Computed values

ZnMgSe$_2$ in Pmn2$_1$, (100) slab, 6.1 Å thick film
functional: HSEsol
computed E$_g$ (direct): 3.248 eV